Computed values

formula, symmetry, method, result
Fe2GeO4, Fd-3m, "r2SCAN+U, with PBEsol+U's ε∞", maximum phonon frequency ω_max at Γ (with NAC) 743 cm⁻¹; width of the negative-permittivity region between 770 and 1250 cm⁻¹ 0 cm⁻¹
Ca2 O3 V1, P3̄m1, "r2SCAN+U, with HSE06's ε∞", maximum phonon frequency ω_max at Γ (with NAC) 594 cm⁻¹; maximum refractive index n over all polarization directions 2.03
Lu1 O4 W1, P2/c, "r2SCAN+U, with HSE06's ε∞", maximum phonon frequency ω_max at Γ (with NAC) 828 cm⁻¹; maximum refractive index n over all polarization directions 2.20
marcasite LiO₂, Pnnm, "r2SCAN, with HSE06's ε∞", maximum phonon frequency ω_max at Γ (with NAC) 1247 cm⁻¹; birefringence Δn at zero frequency 0.813